First-principles data

compound; system; theory; remark; result
gaseous Zr(SiH3)(OMe)3; name: trimethoxo(silyl)zirconium; ωB97M-V without VV10//ωB97X-D3(BJ); not checked against measurements; static isotropic electronic polarizability α_iso 19.9 Å^3
the gas-phase dissociation 1,2,4,5-C6H2F4⁻ → C6HF4 (SMILES Fc1[c]c(F)c(F)cc1F) + H⁻; parent molecule: 1,2,4,5-tetrafluorobenzene; ωB97M-V//ωB97X-D3(BJ); "not checked against measurements; the ion is at best metastable"; dissociation energy at 0 K 4.11 eV